Calculated properties

* CuMg2 (space group Fm-3m), on the lattice of Mg2Ni: PBEsol lowest ω_opt(Γ) (< 0 if imaginary) 217.3 cm⁻¹